{"compound": "O vacancy with added H and F near the interface of amorphous SiO₂ on amorphous InGaZnO₄", "system": "distance from interface 2 into the amorphous InGaZnO₄: 1.2 Å", "method": "HSE06", "remark": "one site in one model; a metastable level; the glass itself may hold the carrier; this method missed its lab check", "+1/0 trap level above the valence band edge of amorphous InGaZnO₄ [eV]": 2.09}